Computed values

1. TaCl$_5$ adsorbed on the clean GaAs(110) surface, adsorbed without dissociation, 0.74/nm²: r2SCAN+rVV10 shortest Ta(adsorbate)-As(surface) bond length 2.79 Å, largest Δr(Ta–Cl) upon adsorption 0.146 Å